First-principles data

Within r²SCAN, Hg3BeSe4 (space group I-42m) is found to have a shear modulus μ of 20 GPa and an E of 53 GPa.
Within HSEsol, Al7BiIn24N32 (space group P1) is found to have a calculated band gap of 1.04 eV.